Simulation summary

Formula, System, Method, Remark, Arrhenius desorption activation energy of the intact molecule at 250 °C [eV], log10 of the rate constant for non-dissociative desorption in s⁻¹ at 150 °C, log10 of the rate constant for non-dissociative desorption in s⁻¹ at 250 °C, log10 of the rate constant for non-dissociative desorption in s⁻¹ at 350 °C, log10 of the rate constant for non-dissociative desorption in s⁻¹ at 450 °C
a-SiO2 (4.1 OH/nm²), "triethylaluminium adsorbed, 1.45 nm² supercell", transition-state theory on ωB97M-V//r2SCAN+rVV10, not checked against measurements; one patch of a glass that a learned potential made; the slab has a lower form, 1.09, 6.7, 9.2, 10.9, 12.1